compound, space group, system, method, remark, result
Zr5Pt3, "P63/mcm, no. 193", structure optimized with r2SCAN, PBEsol + Boltzmann transport with a constant mean free path, the same calculation in r2SCAN missed its lab check; may not be converged; so anisotropic that a polycrystal's value can lie far from the mean, ordinary weak-field Hall coefficient at 295 K (negative if electron-like) (field along a) -0.123 ×10⁻¹⁰ m³/C; ordinary weak-field Hall coefficient at 295 K (negative if electron-like) (field along c) 7.10 ×10⁻¹⁰ m³/C; ordinary weak-field Hall coefficient at 295 K (negative if electron-like) (averaged over directions) 2.28 ×10⁻¹⁰ m³/C
LiIrIn2, "Fm-3m, no. 225", structure optimized with r2SCAN, HSE06 + Boltzmann transport with a constant mean free path, the same calculation in r2SCAN missed its lab check, ordinary weak-field Hall coefficient at 295 K (negative if electron-like) 0.743 ×10⁻¹⁰ m³/C
TiRuSi, "Pnma, no. 62", "r²SCAN meta-GGA geometry, axes labelled c, a, b from longest to shortest", PBEsol + Boltzmann transport with a constant mean free path, the same calculation in r2SCAN missed its lab check; the mean Hall coefficient's sign depends on the scattering that is assumed, ordinary weak-field Hall coefficient at 295 K (negative if electron-like) (field along a) 6.03 ×10⁻¹⁰ m³/C; ordinary weak-field Hall coefficient at 295 K (negative if electron-like) (field along b) -12.3 ×10⁻¹⁰ m³/C; ordinary weak-field Hall coefficient at 295 K (negative if electron-like) (field along c) -15.5 ×10⁻¹⁰ m³/C; ordinary weak-field Hall coefficient at 295 K (negative if electron-like) (averaged over directions) -7.26 ×10⁻¹⁰ m³/C
Y3Ge4, "Cmcm, no. 63", "r2SCAN-relaxed structure, a < b < c", r2SCAN + Boltzmann transport with a constant mean free path, this method missed its lab check, ordinary weak-field Hall coefficient at 295 K (negative if electron-like) (field along a) 2.26 ×10⁻¹⁰ m³/C; ordinary weak-field Hall coefficient at 295 K (negative if electron-like) (field along b) 11.4 ×10⁻¹⁰ m³/C; ordinary weak-field Hall coefficient at 295 K (negative if electron-like) (field along c) 6.79 ×10⁻¹⁰ m³/C; ordinary weak-field Hall coefficient at 295 K (negative if electron-like) (averaged over directions) 6.82 ×10⁻¹⁰ m³/C
hcp Re, P63/mmc, r2SCAN structure, HSE06 + Boltzmann transport with a constant mean free path, the same calculation in r2SCAN missed its lab check; the lattice has imaginary phonons at 295 K in one or more functionals, ordinary weak-field Hall coefficient at 295 K (negative if electron-like) (field along a) 0.116 ×10⁻¹⁰ m³/C; ordinary weak-field Hall coefficient at 295 K (negative if electron-like) (field along c) 1.09 ×10⁻¹⁰ m³/C; ordinary weak-field Hall coefficient at 295 K (negative if electron-like) (averaged over directions) 0.440 ×10⁻¹⁰ m³/C
InTaS2, P-6m2, r2SCAN structure, r2SCAN + Boltzmann transport with a constant relaxation time, this method missed its lab check on Hall coefficients for a constant mean free path; a component's sign depends on the scattering that is assumed; so anisotropic that a polycrystal's value can lie far from the mean, ordinary weak-field Hall coefficient at 295 K (negative if electron-like) (field along a) 3.57 ×10⁻¹⁰ m³/C; ordinary weak-field Hall coefficient at 295 K (negative if electron-like) (field along c) 0.852 ×10⁻¹⁰ m³/C; ordinary weak-field Hall coefficient at 295 K (negative if electron-like) (averaged over directions) 2.67 ×10⁻¹⁰ m³/C
La3Ru8B6, "Fmmm, no. 69", "r2SCAN-relaxed structure, a < b < c", PBEsol + Boltzmann transport with a constant mean free path, the same calculation in r2SCAN missed its lab check; a component's sign depends on the scattering that is assumed, ordinary weak-field Hall coefficient at 295 K (negative if electron-like) (field along a) 0.066 ×10⁻¹⁰ m³/C; ordinary weak-field Hall coefficient at 295 K (negative if electron-like) (field along b) 3.09 ×10⁻¹⁰ m³/C; ordinary weak-field Hall coefficient at 295 K (negative if electron-like) (field along c) -0.764 ×10⁻¹⁰ m³/C; ordinary weak-field Hall coefficient at 295 K (negative if electron-like) (averaged over directions) 0.798 ×10⁻¹⁰ m³/C
Pt5InAs, "P4/mmm, no. 123", structure optimized with r2SCAN, HSE06 + Boltzmann transport with a constant relaxation time, the same calculation in r2SCAN missed its lab check on Hall coefficients for a constant mean free path; a component's sign depends on the scattering that is assumed, ordinary weak-field Hall coefficient at 295 K (negative if electron-like) (field along a) 11.2 ×10⁻¹⁰ m³/C; ordinary weak-field Hall coefficient at 295 K (negative if electron-like) (field along c) 0.183 ×10⁻¹⁰ m³/C; ordinary weak-field Hall coefficient at 295 K (negative if electron-like) (averaged over directions) 7.50 ×10⁻¹⁰ m³/C
La3MgBi5, "P63/mcm, no. 193", structure optimized with r2SCAN, HSE06 + Boltzmann transport with a constant mean free path, "the same calculation in r2SCAN missed its lab check; without dispersion, so weakly bound layers or chains may lie too far apart; a component's sign depends on the scattering that is assumed", ordinary weak-field Hall coefficient at 295 K (negative if electron-like) (field along a) -1.28 ×10⁻¹⁰ m³/C; ordinary weak-field Hall coefficient at 295 K (negative if electron-like) (field along c) 17.6 ×10⁻¹⁰ m³/C; ordinary weak-field Hall coefficient at 295 K (negative if electron-like) (averaged over directions) 5.01 ×10⁻¹⁰ m³/C
Sc3OsC4, "Immm, no. 71", "r2SCAN-relaxed structure, a < b < c", r2SCAN+SOC + Boltzmann transport with a constant relaxation time, the same calculation in r2SCAN missed its lab check on Hall coefficients for a constant mean free path; the mean Hall coefficient's sign depends on the scattering that is assumed; so anisotropic that a polycrystal's value can lie far from the mean, ordinary weak-field Hall coefficient at 295 K (negative if electron-like) (field along a) -0.136 ×10⁻¹⁰ m³/C; ordinary weak-field Hall coefficient at 295 K (negative if electron-like) (field along b) 4.62 ×10⁻¹⁰ m³/C; ordinary weak-field Hall coefficient at 295 K (negative if electron-like) (field along c) 1.83 ×10⁻¹⁰ m³/C; ordinary weak-field Hall coefficient at 295 K (negative if electron-like) (averaged over directions) 2.10 ×10⁻¹⁰ m³/C
Zr3Al2, "P42/mnm, no. 136", structure optimized with r2SCAN, r2SCAN+SOC + Boltzmann transport with a constant relaxation time, the same calculation in r2SCAN missed its lab check on Hall coefficients for a constant mean free path; so anisotropic that a polycrystal's value can lie far from the mean, ordinary weak-field Hall coefficient at 295 K (negative if electron-like) (field along a) 1.25 ×10⁻¹⁰ m³/C; ordinary weak-field Hall coefficient at 295 K (negative if electron-like) (field along c) 5.38 ×10⁻¹⁰ m³/C; ordinary weak-field Hall coefficient at 295 K (negative if electron-like) (averaged over directions) 2.62 ×10⁻¹⁰ m³/C
YAuAl, "Pnma, no. 62", "r²SCAN meta-GGA geometry, axes labelled c, a, b from longest to shortest", PBEsol + Boltzmann transport with a constant mean free path, the same calculation in r2SCAN missed its lab check; a component's sign depends on the scattering that is assumed; so anisotropic that a polycrystal's value can lie far from the mean, ordinary weak-field Hall coefficient at 295 K (negative if electron-like) (field along a) 3.69 ×10⁻¹⁰ m³/C; ordinary weak-field Hall coefficient at 295 K (negative if electron-like) (field along b) -0.665 ×10⁻¹⁰ m³/C; ordinary weak-field Hall coefficient at 295 K (negative if electron-like) (field along c) 1.47 ×10⁻¹⁰ m³/C; ordinary weak-field Hall coefficient at 295 K (negative if electron-like) (averaged over directions) 1.50 ×10⁻¹⁰ m³/C
Sc9Ni5Ge8, "Immm, no. 71", "r2SCAN-relaxed structure, a < b < c", r2SCAN + Boltzmann transport with a constant mean free path, this method missed its lab check; a component's sign depends on the scattering that is assumed; may not be converged; so anisotropic that a polycrystal's value can lie far from the mean, ordinary weak-field Hall coefficient at 295 K (negative if electron-like) (field along a) 6.57 ×10⁻¹⁰ m³/C; ordinary weak-field Hall coefficient at 295 K (negative if electron-like) (field along b) -1.26 ×10⁻¹⁰ m³/C; ordinary weak-field Hall coefficient at 295 K (negative if electron-like) (field along c) 1.10 ×10⁻¹⁰ m³/C; ordinary weak-field Hall coefficient at 295 K (negative if electron-like) (averaged over directions) 2.14 ×10⁻¹⁰ m³/C
Au3Cd5, "I4/mcm, no. 140", structure optimized with r2SCAN, r2SCAN + Boltzmann transport with a constant mean free path, this method missed its lab check, ordinary weak-field Hall coefficient at 295 K (negative if electron-like) (field along a) -4.02 ×10⁻¹⁰ m³/C; ordinary weak-field Hall coefficient at 295 K (negative if electron-like) (field along c) -8.73 ×10⁻¹⁰ m³/C; ordinary weak-field Hall coefficient at 295 K (negative if electron-like) (averaged over directions) -5.59 ×10⁻¹⁰ m³/C
LaRhIn5, "P4/mmm, no. 123", structure optimized with r2SCAN, PBEsol + Boltzmann transport with a constant relaxation time, the same calculation in r2SCAN missed its lab check on Hall coefficients for a constant mean free path, ordinary weak-field Hall coefficient at 295 K (negative if electron-like) (field along a) 0.854 ×10⁻¹⁰ m³/C; ordinary weak-field Hall coefficient at 295 K (negative if electron-like) (field along c) -3.70 ×10⁻¹⁰ m³/C; ordinary weak-field Hall coefficient at 295 K (negative if electron-like) (averaged over directions) -0.664 ×10⁻¹⁰ m³/C
AlB2-type TiB2, "P6/mmm, no. 191", structure optimized with r2SCAN, HSE06 + Boltzmann transport with a constant mean free path, the same calculation in r2SCAN missed its lab check, ordinary weak-field Hall coefficient at 295 K (negative if electron-like) (field along a) -20.6 ×10⁻¹⁰ m³/C; ordinary weak-field Hall coefficient at 295 K (negative if electron-like) (field along c) -13.8 ×10⁻¹⁰ m³/C; ordinary weak-field Hall coefficient at 295 K (negative if electron-like) (averaged over directions) -18.3 ×10⁻¹⁰ m³/C
RhSn4, I41/acd, r2SCAN structure, LAK + Boltzmann transport with a constant relaxation time, the same calculation in r2SCAN missed its lab check on Hall coefficients for a constant mean free path; a component's sign depends on the scattering that is assumed, ordinary weak-field Hall coefficient at 295 K (negative if electron-like) (field along a) 6.25 ×10⁻¹⁰ m³/C; ordinary weak-field Hall coefficient at 295 K (negative if electron-like) (field along c) 3.15 ×10⁻¹⁰ m³/C; ordinary weak-field Hall coefficient at 295 K (negative if electron-like) (averaged over directions) 5.22 ×10⁻¹⁰ m³/C
ZrBi2, "Pnnm, no. 58", "geometry optimized at the r²SCAN level, axis convention c < a < b", PBEsol + Boltzmann transport with a constant mean free path, "the same calculation in r2SCAN missed its lab check; without dispersion, so weakly bound layers or chains may lie too far apart; the mean Hall coefficient's sign depends on the scattering that is assumed; so anisotropic that a polycrystal's value can lie far from the mean", ordinary weak-field Hall coefficient at 295 K (negative if electron-like) (field along a) 36.1 ×10⁻¹⁰ m³/C; ordinary weak-field Hall coefficient at 295 K (negative if electron-like) (field along b) -4.02 ×10⁻¹⁰ m³/C; ordinary weak-field Hall coefficient at 295 K (negative if electron-like) (field along c) -15.3 ×10⁻¹⁰ m³/C; ordinary weak-field Hall coefficient at 295 K (negative if electron-like) (averaged over directions) 5.60 ×10⁻¹⁰ m³/C
Ir3Si, "I4/mcm, no. 140", -, r2SCAN + Boltzmann transport with electron-phonon scattering, this method missed its lab check on Hall coefficients for a constant mean free path; may not be converged, ordinary weak-field Hall coefficient at 295 K (negative if electron-like) (field along a) 0.134 ×10⁻¹⁰ m³/C; ordinary weak-field Hall coefficient at 295 K (negative if electron-like) (field along c) -0.662 ×10⁻¹⁰ m³/C; ordinary weak-field Hall coefficient at 295 K (negative if electron-like) (averaged over directions) -0.131 ×10⁻¹⁰ m³/C; phonon-limited Hall mobility at 295 K (from the means over directions) 0.17 cm²/(V s)
TiCu4, "Pnma, no. 62", "r²SCAN meta-GGA geometry, axes labelled c, a, b from longest to shortest", r2SCAN + Boltzmann transport with a constant relaxation time, this method missed its lab check on Hall coefficients for a constant mean free path; a component's sign depends on the scattering that is assumed, ordinary weak-field Hall coefficient at 295 K (negative if electron-like) (field along a) -4.69 ×10⁻¹⁰ m³/C; ordinary weak-field Hall coefficient at 295 K (negative if electron-like) (field along b) -1.78 ×10⁻¹⁰ m³/C; ordinary weak-field Hall coefficient at 295 K (negative if electron-like) (field along c) -2.18 ×10⁻¹⁰ m³/C; ordinary weak-field Hall coefficient at 295 K (negative if electron-like) (averaged over directions) -2.88 ×10⁻¹⁰ m³/C
Lu2Au2In, P4/mbm, r2SCAN structure, LAK + Boltzmann transport with a constant relaxation time, the same calculation in r2SCAN missed its lab check on Hall coefficients for a constant mean free path; so anisotropic that a polycrystal's value can lie far from the mean, ordinary weak-field Hall coefficient at 295 K (negative if electron-like) (field along a) 1.47 ×10⁻¹⁰ m³/C; ordinary weak-field Hall coefficient at 295 K (negative if electron-like) (field along c) -0.629 ×10⁻¹⁰ m³/C; ordinary weak-field Hall coefficient at 295 K (negative if electron-like) (averaged over directions) 0.768 ×10⁻¹⁰ m³/C
IrCuB, "Fdd2, no. 43", "geometry optimized at the r²SCAN level, axis convention c < a < b", PBEsol + Boltzmann transport with a constant mean free path, the same calculation in r2SCAN missed its lab check, ordinary weak-field Hall coefficient at 295 K (negative if electron-like) (field along a) 2.69 ×10⁻¹⁰ m³/C; ordinary weak-field Hall coefficient at 295 K (negative if electron-like) (field along b) -0.971 ×10⁻¹⁰ m³/C; ordinary weak-field Hall coefficient at 295 K (negative if electron-like) (field along c) 9.56 ×10⁻¹⁰ m³/C; ordinary weak-field Hall coefficient at 295 K (negative if electron-like) (averaged over directions) 3.76 ×10⁻¹⁰ m³/C
Ta3Ru5B2, P4/mbm, r2SCAN structure, PBEsol + Boltzmann transport with a constant relaxation time, the same calculation in r2SCAN missed its lab check on Hall coefficients for a constant mean free path; so anisotropic that a polycrystal's value can lie far from the mean, ordinary weak-field Hall coefficient at 295 K (negative if electron-like) (field along a) -8.51 ×10⁻¹⁰ m³/C; ordinary weak-field Hall coefficient at 295 K (negative if electron-like) (field along c) 24.1 ×10⁻¹⁰ m³/C; ordinary weak-field Hall coefficient at 295 K (negative if electron-like) (averaged over directions) 2.38 ×10⁻¹⁰ m³/C
Sc6Pb5, "Ibam, no. 72", "geometry optimized at the r²SCAN level, axis convention c < a < b", r2SCAN+SOC + Boltzmann transport with a constant relaxation time, the same calculation in r2SCAN missed its lab check on Hall coefficients for a constant mean free path; a component's sign depends on the scattering that is assumed, ordinary weak-field Hall coefficient at 295 K (negative if electron-like) (field along a) 25.8 ×10⁻¹⁰ m³/C; ordinary weak-field Hall coefficient at 295 K (negative if electron-like) (field along b) 2.42 ×10⁻¹⁰ m³/C; ordinary weak-field Hall coefficient at 295 K (negative if electron-like) (field along c) -11.4 ×10⁻¹⁰ m³/C; ordinary weak-field Hall coefficient at 295 K (negative if electron-like) (averaged over directions) 5.60 ×10⁻¹⁰ m³/C